{"formula": "aqueous Si–Si hydrolysis of the silicon model cluster Si(SiH3)2(OH)–SiH3", "case": "alternative associative route rather than the lowest found, in neat water with 4 additional explicit waters", "xc": "ωB97M-V/SMD//B3LYP-D4", "remark": "this method missed its lab check", "Gibbs free energy barrier at 25 °C (largest rise from the reactants or any preceding minimum) [kJ mol⁻¹]": 104.4}
{"formula": "aqueous cleavage of the Si-Si bond of SiH3-SiH3 (a cluster model of silicon) by acid hydrolysis with H3O⁺", "case": "3 additional explicit water molecules, 1 M etchant, direct pathway without adduct formation", "xc": "DLPNO-CCSD(T)/CBS//B3LYP-D4 plus ωB97M-V/SMD solvation", "remark": "this method missed its lab check; probably too high, as the hydronium must stay beside the bond", "Gibbs free energy barrier at 25 °C (largest rise from the reactants or any preceding minimum) [kJ mol⁻¹]": 184.8, "log10 of the reaction rate per bond in 1/s from the Eyring equation at 25 °C with 1 M etchant": -19.6}
{"formula": "the aqueous cleavage of the B-O bond of B(OH)2-OPO(OH)2 (a cluster model of borophosphosilicate glass) by HF2⁻", "case": "3 further explicit waters, etchant at 1 mol/L, associative path", "xc": "PBE0-D3(BJ)/SMD//B3LYP-D4", "remark": "this method missed its lab check", "Gibbs free energy barrier at 25 °C (largest rise from the reactants or any preceding minimum) [kJ mol⁻¹]": 38.6, "log10 of the reaction rate per bond in 1/s from the Eyring equation at 25 °C with 1 M etchant": 6.0}
{"formula": "water-induced Si–O bond rupture in a low-κ organosilicate modeled as a Si(CH3)2(OH)-OSi(OH)3 cluster in aqueous solution", "case": "3 additional explicit water molecules, pure water, associative mechanism", "xc": "ωB97M-V/SMD//B3LYP-D4", "remark": "this method missed its lab check", "Gibbs free energy barrier at 25 °C (largest rise from the reactants or any preceding minimum) [kJ mol⁻¹]": 129.5, "log10 k (Eyring, per bond, k in s⁻¹, 25 °C, pure water)": -9.9}
{"formula": "Si–O bond cleavage in the silicon cluster model SiH2(SiH3)-OH by HF in aqueous solution", "case": "3 additional explicit water molecules, 1 M etchant, associative mechanism", "xc": "PBE0-D3(BJ)/SMD//B3LYP-D4", "remark": "this method missed its lab check", "Gibbs free energy barrier at 25 °C (largest rise from the reactants or any preceding minimum) [kJ mol⁻¹]": 54.2, "log10 of the reaction rate per bond in 1/s from the Eyring equation at 25 °C with 1 M etchant": 3.3}
{"formula": "cleavage of the Si–O bond by aqueous HF2⁻ in the Si(OSiH3)2F-OSiH3 cluster model of SiO2", "case": "3 additional explicit water molecules, 1 M etchant, associative mechanism", "xc": "r²SCAN-D4/SMD//B3LYP-D4", "remark": "this method missed its lab check; B3LYP-D4 and ωB97M-V disagree, so the saddle may be misplaced", "Gibbs free energy barrier at 25 °C (largest rise from the reactants or any preceding minimum) [kJ mol⁻¹]": 38.7, "log10 of the reaction rate per bond in 1/s from the Eyring equation at 25 °C with 1 M etchant": 6.0}
{"formula": "Ge–Si bond cleavage in GeH3-SiH3 (a cluster model of SiGe) by F⁻ in aqueous solution", "case": "3 additional explicit water molecules, 1 M etchant, direct pathway without adduct formation", "xc": "ωB97M-V/SMD//B3LYP-D4", "remark": "this method missed its lab check; ωB97M-V's barriers for Ge and SiGe are far above those from measured etch rates", "Gibbs free energy barrier at 25 °C (largest rise from the reactants or any preceding minimum) [kJ mol⁻¹]": 162.4, "log10 of the reaction rate per bond in 1/s from the Eyring equation at 25 °C with 1 M etchant": -15.7, "log10 k_Eyring (second order, per bond, k in L mol⁻¹ s⁻¹, dilute limit, 25 °C)": -15.7}
{"formula": "the aqueous cleavage of the Si-O bond of SiF3-OB(OH)2 (a cluster model of borosilicate glass) by HF2⁻", "case": "3 further explicit waters, etchant at 1 mol/L, associative path", "xc": "PBE0-D3(BJ)/SMD//B3LYP-D4", "remark": "this method missed its lab check", "Gibbs free energy barrier at 25 °C (largest rise from the reactants or any preceding minimum) [kJ mol⁻¹]": 25.0, "log10 of the reaction rate per bond in 1/s from the Eyring equation at 25 °C with 1 M etchant": 8.4}
{"formula": "hydrolytic Si–N scission by liquid H2O in a Si(NHSiH3)2(OH)-NHSiH3 cluster representing silicon nitride", "case": "alternative associative route rather than the lowest found, in neat water with 3 additional explicit waters", "xc": "ωB97M-V/C-PCM//B3LYP-D4", "remark": "this method missed its lab check; ωB97M-V's Si-N barriers are far below those from measured etch rates", "Gibbs free energy barrier at 25 °C (largest rise from the reactants or any preceding minimum) [kJ mol⁻¹]": 112.7}
{"formula": "Si–N bond cleavage in the silicon nitride cluster model Si(NHSiH3)2(OH)-NHSiH3 by HF with H3PO4 in aqueous solution", "case": "extra explicit H2O: 3, etchant: 1 mol/L, preassociated, mechanism: associative", "xc": "PBE0-D3(BJ)/SMD//B3LYP-D4", "remark": "this method missed its lab check; another path, with a much lower barrier, may be taken instead; ωB97M-V's Si-N barriers are far below those from measured etch rates", "free energy of activation ΔG_act (25 °C, max. rise from reactants or any prior minimum, even off-path) [kJ mol⁻¹]": 83.1, "log10 k (Eyring, per bond, k in s⁻¹, 25 °C, 1 M preassociated etchant)": -1.8}
{"formula": "the aqueous cleavage of the Si-O bond of SiF3-OSi(NH2)3 (a cluster model of silicon oxynitride) by water", "case": "3 further explicit waters, in pure water, associative path", "xc": "r²SCAN-D4/SMD//B3LYP-D4", "remark": "this method missed its lab check; a lower path may exist", "Gibbs free energy barrier at 25 °C (largest rise from the reactants or any preceding minimum) [kJ mol⁻¹]": 53.2, "log10 k (Eyring, per bond, k in s⁻¹, 25 °C, pure water)": 3.5}
{"formula": "aqueous cleavage of the Si-O bond of Si(OH)2-O in the ring Si(OH)2O(SiH2O)4 (a cluster model of SiO2) by HF", "case": "extra explicit waters: 3, etchant: 1 M, mechanism: associative, path: alternative to the lowest found", "xc": "r²SCAN-D4/SMD//B3LYP-D4", "remark": "this method missed its lab check", "Gibbs free energy barrier at 25 °C (largest rise from the reactants or any preceding minimum) [kJ mol⁻¹]": 42.4}
{"formula": "water-induced Si–C bond rupture in a low-κ organosilicate modeled as a SiF3-CH3 cluster in aqueous solution", "case": "alternative associative route rather than the lowest found, in neat water with 3 additional explicit waters", "xc": "LC-ωPBE-D3(BJ)/SMD//B3LYP-D4", "remark": "this method missed its lab check", "Gibbs free energy barrier at 25 °C (largest rise from the reactants or any preceding minimum) [kJ mol⁻¹]": 149.8}
{"formula": "the aqueous cleavage of the Si-O bond of SiF3-OSi(CH3)3 (a cluster model of a silylated oxide or low-k film) by H3PO4", "case": "3 further explicit waters, etchant at 1 mol/L, associative path", "xc": "r²SCAN-D4/SMD//B3LYP-D4", "remark": "this method missed its lab check", "Gibbs free energy barrier at 25 °C (largest rise from the reactants or any preceding minimum) [kJ mol⁻¹]": 49.7, "log10 of the reaction rate per bond in 1/s from the Eyring equation at 25 °C with 1 M etchant": 4.1}
{"formula": "OH⁻-induced Ge–Ge cleavage of Ge(GeH3)(OH)2-GeH3 in water (cluster model for Ge)", "case": "3 additional explicit water molecules, 1 M etchant, associative mechanism", "xc": "PBE0-D3(BJ)/SMD//B3LYP-D4", "remark": "this method missed its lab check; ωB97M-V's barriers for Ge and SiGe are far above those from measured etch rates", "Gibbs free energy barrier at 25 °C (largest rise from the reactants or any preceding minimum) [kJ mol⁻¹]": 72.3, "log10 of the reaction rate per bond in 1/s from the Eyring equation at 25 °C with 1 M etchant": 0.1}
{"formula": "aqueous cleavage of the Si-C bond of Si(OH)3-CH2SiH3 (a cluster model of SiC or SiCO) by water (helped by NH3)", "case": "3 additional explicit water molecules, 1 M etchant, associative mechanism", "xc": "ωB97M-V/SMD//B3LYP-D4", "remark": "this method missed its lab check", "Gibbs free energy barrier at 25 °C (largest rise from the reactants or any preceding minimum) [kJ mol⁻¹]": 134.7, "log10 of the reaction rate per bond in 1/s from the Eyring equation at 25 °C with 1 M etchant": -10.8, "log10 k_Eyring (second order, per bond, k in L mol⁻¹ s⁻¹, dilute limit, 25 °C)": -10.8}
{"formula": "HF2⁻-induced Ge–Ge cleavage of GeH2(OH)-GeH3 in water (cluster model for Ge)", "case": "3 additional explicit water molecules, 1 M etchant, direct pathway without adduct formation", "xc": "ωB97M-V/C-PCM//B3LYP-D4", "remark": "this method missed its lab check; the vibrations don't confirm a saddle; ωB97M-V's barriers for Ge and SiGe are far above those from measured etch rates", "Gibbs free energy barrier at 25 °C (largest rise from the reactants or any preceding minimum) [kJ mol⁻¹]": 123.4, "log10 of the reaction rate per bond in 1/s from the Eyring equation at 25 °C with 1 M etchant": -8.8}
{"formula": "the aqueous oxidation of the Si-Si bond of Si(OH)3-SiH3 (a cluster model of silicon) by H2O2 with F⁻", "case": "3 further explicit waters, etchant at 1 mol/L, its parts already together, an alternative to the lowest path found, multistep oxidation", "xc": "LC-ωPBE-D3(BJ)/SMD//B3LYP-D4", "remark": "this method missed its lab check", "Gibbs free energy barrier at 25 °C (largest rise from the reactants or any preceding minimum) [kJ mol⁻¹]": 104.8}
{"formula": "the aqueous oxidation of the Si-Si bond of SiH3-SiH3 (a cluster model of silicon) by H2SO5", "case": "3 further explicit waters, etchant at 1 mol/L, its parts already together, one-step oxidation", "xc": "r²SCAN-D4/SMD//B3LYP-D4", "remark": "this method missed its lab check", "Gibbs free energy barrier at 25 °C (largest rise from the reactants or any preceding minimum) [kJ mol⁻¹]": 82.9, "log10 k (Eyring, per bond, k in s⁻¹, 25 °C, 1 M preassociated etchant)": -1.7}
{"formula": "reaction in which aqueous peracetic acid oxidizes the germanium–hydrogen bond of the Ge(SiH3)F2-H cluster model for SiGe", "case": "extra explicit H2O: 3, etchant: 1 mol/L, reaction type: multistep oxidation", "xc": "LC-ωPBE-D3(BJ)/SMD//B3LYP-D4", "remark": "this method missed its lab check; ωB97M-V's barriers for Ge and SiGe are far above those from measured etch rates", "Gibbs free energy barrier at 25 °C (largest rise from the reactants or any preceding minimum) [kJ mol⁻¹]": 151.8, "log10 of the reaction rate per bond in 1/s from the Eyring equation at 25 °C with 1 M etchant": -13.8}
{"formula": "reaction of water with Ge(GeH3)2F-H (a cluster model for germanium) that breaks the Ge-H bond in aqueous solution", "case": "3 additional explicit water molecules, pure water, associative mechanism", "xc": "ωB97M-V/C-PCM//B3LYP-D4", "remark": "this method missed its lab check; ωB97M-V's barriers for Ge and SiGe are far above those from measured etch rates", "Gibbs free energy barrier at 25 °C (largest rise from the reactants or any preceding minimum) [kJ mol⁻¹]": 148.2, "log10 k (Eyring, per bond, k in s⁻¹, 25 °C, pure water)": -13.2}
{"formula": "Si–N bond cleavage in Si(CH3)(NH2)2-NHSiH3 (a cluster model of SiCN) by F⁻ in aqueous solution", "case": "3 additional explicit water molecules, 1 M etchant, associative mechanism", "xc": "PBE0-D3(BJ)/SMD//B3LYP-D4", "remark": "this method missed its lab check; ωB97M-V's Si-N barriers are far below those from measured etch rates", "Gibbs free energy barrier at 25 °C (largest rise from the reactants or any preceding minimum) [kJ mol⁻¹]": 84.0, "log10 of the reaction rate per bond in 1/s from the Eyring equation at 25 °C with 1 M etchant": -1.9}
{"formula": "NH2O⁻-induced splitting of the Si–N bond of the water-solvated silicon nitride cluster Si(NHSiH3)2F-NHSiH3", "case": "3 additional explicit water molecules, 1 M etchant, associative mechanism", "xc": "r²SCAN-D4/SMD//B3LYP-D4", "remark": "this method missed its lab check; ωB97M-V's Si-N barriers are far below those from measured etch rates", "Gibbs free energy barrier at 25 °C (largest rise from the reactants or any preceding minimum) [kJ mol⁻¹]": 56.6, "log10 of the reaction rate per bond in 1/s from the Eyring equation at 25 °C with 1 M etchant": 2.9}
{"formula": "Si-Ge bond breaking by HF(aq) in SiGe modeled as a Si(GeH3)F2-GeH3 cluster", "case": "3 additional explicit water molecules, 1 M etchant, associative mechanism", "xc": "PBE0-D3(BJ)/SMD//B3LYP-D4", "remark": "this method missed its lab check; ωB97M-V's barriers for Ge and SiGe are far above those from measured etch rates", "Gibbs free energy barrier at 25 °C (largest rise from the reactants or any preceding minimum) [kJ mol⁻¹]": 66.1, "log10 of the reaction rate per bond in 1/s from the Eyring equation at 25 °C with 1 M etchant": 1.2}
{"formula": "oxidation of the Ge–Si bond in Ge(SiH3)(OH)2-SiH3 (a cluster model of SiGe) by aqueous H2O2 in the presence of HCl", "case": "3 further explicit waters, etchant at 1 mol/L, its parts already together, an alternative to the lowest path found, multistep oxidation", "xc": "r²SCAN-D4/SMD//B3LYP-D4", "remark": "this method missed its lab check; ωB97M-V's barriers for Ge and SiGe are far above those from measured etch rates", "Gibbs free energy barrier at 25 °C (largest rise from the reactants or any preceding minimum) [kJ mol⁻¹]": 77.3}
{"formula": "breaking in water of the silicon–oxygen bond of Si(OSiH3)F2-OSiH3, a cluster mimicking SiO2, by NH2OH binding through its own oxygen", "case": "extra explicit waters: 3, etchant: 1 M, mechanism: associative, path: alternative to the lowest found", "xc": "r²SCAN-D4/SMD//B3LYP-D4", "remark": "this method missed its lab check", "Gibbs free energy barrier at 25 °C (largest rise from the reactants or any preceding minimum) [kJ mol⁻¹]": 46.0}
{"formula": "aqueous cleavage of the Si-Si bond of Si(OH)-Si under the dimer of a nine-atom cage cut from Si(100) and capped with H (a cluster model of silicon) by F⁻", "case": "3 additional explicit water molecules, 1 M etchant, associative mechanism", "xc": "r²SCAN-D4/SMD//B3LYP-D4", "remark": "this method missed its lab check", "Gibbs free energy barrier at 25 °C (largest rise from the reactants or any preceding minimum) [kJ mol⁻¹]": 52.8, "log10 of the reaction rate per bond in 1/s from the Eyring equation at 25 °C with 1 M etchant": 3.5}
{"formula": "aqueous cleavage of the Si-O bond of Si(OH)2-O in the ring Si(OH)2O(Si(OH)2O) (a cluster model of strained SiO2) by F⁻", "case": "3 additional explicit water molecules, 1 M etchant, associative mechanism", "xc": "PBE0-D3(BJ)/SMD//B3LYP-D4", "remark": "this method missed its lab check", "Gibbs free energy barrier at 25 °C (largest rise from the reactants or any preceding minimum) [kJ mol⁻¹]": 29.5, "log10 of the reaction rate per bond in 1/s from the Eyring equation at 25 °C with 1 M etchant": 7.6}
{"formula": "Si-Si bond cleavage in Si(SiH3)F2-SiH3 (a cluster model of silicon) by HCl in aqueous solution", "case": "extra explicit H2O: 3, etchant: 1 mol/L, preassociated, mechanism: associative", "xc": "r²SCAN-D4/SMD//B3LYP-D4", "remark": "this method missed its lab check", "Gibbs free energy barrier at 25 °C (largest rise from the reactants or any preceding minimum) [kJ mol⁻¹]": 115.9, "log10 k (Eyring, per bond, k in s⁻¹, 25 °C, 1 M preassociated etchant)": -7.5}
{"formula": "HF2⁻ attack in water that cleaves the Ge–O bond of Ge(OH)2F-OSiH3 (a molecular model of SiGe oxide)", "case": "3 additional explicit water molecules, 1 M etchant, associative mechanism", "xc": "PBE0-D3(BJ)/SMD//B3LYP-D4", "remark": "this method missed its lab check", "Gibbs free energy barrier at 25 °C (largest rise from the reactants or any preceding minimum) [kJ mol⁻¹]": 35.5, "log10 of the reaction rate per bond in 1/s from the Eyring equation at 25 °C with 1 M etchant": 6.6}
{"formula": "aqueous-phase rupture of the Si–O linkage in SiF3-OSiH3, a cluster mimicking SiO2, by a pair of HF molecules", "case": "3 additional explicit water molecules, 1 M preassociated etchant, alternative associative pathway, not the lowest path found", "xc": "ωB97M-V/C-PCM//B3LYP-D4", "remark": "this method missed its lab check", "Gibbs free energy barrier at 25 °C (largest rise from the reactants or any preceding minimum) [kJ mol⁻¹]": 69.6}
{"formula": "aqueous-phase Si–Cl scission of SiH3-Cl by the HF2⁻ ion", "case": "extra explicit waters: 3, etchant: 1 M, mechanism: associative, path: alternative to the lowest found", "xc": "PBE0-D3(BJ)/SMD//B3LYP-D4", "remark": "this method missed its lab check; rough, as a constrained structure stands in for a saddle", "Gibbs free energy barrier at 25 °C (largest rise from the reactants or any preceding minimum) [kJ mol⁻¹]": 30.4}